Within r2SCAN, Ne_i in cubic YGe64 (P-43m) is found to have a binding energy of one added Ne atom of -1.50 eV, a volume that one added Ne atom takes up of 12.2 Å³ and a change of the cell's net moment with one Ne atom added of 0.00 μB.
Within r2SCAN, the (110) facet of tetragonal ScTiO (P4/nmm) is found to have a work function of 2.94 eV.
zinc-blende Ge0.5Si0.5 (face: (1 1 0)) was studied in a search for surface states (r2SCAN), where its computed part of the gap that surface states fill equals 0.78 eV.
monoclinic Sr2AuP (P21/m) was studied in r2SCAN+rVV10, where its bulk modulus equals 48 GPa.